First-principles data

Compound, Symmetry, Theory, Result
CeMgN2, #62, r2SCAN shifted to the HSE06 gap, "n (E ∥ a, λ = 589 nm) 3.70; n (E ∥ b, λ = 589 nm) 4.32; c-axis refractive index at 589 nm 4.37"
SmNiGa2, Cmmm, DFT (r2SCAN), avg. Bader vol. (Sm) 19.1 Å³; avg. Bader vol. (Ni) 15.7 Å³; avg. Bader vol. (Ga) 19.4 Å³